{"compound": "SiO2 with the AFI framework at 370 K and 5 bar", "method": "PBE-D3(BJ)", "energy above the quartz form [kJ/mol per T]": 9.4}
{"compound": "AlPO4 with the CAN topology at 370 K and 3 bar", "method": "PBE-D3(BJ)", "energy above the quartz form [kJ/mol per T]": 10.4}
{"compound": "LAU-type GeO2 at 202 K and 1 bar", "method": "PBE-D3(BJ)", "energy above the quartz form [kJ/mol per T]": 13.6}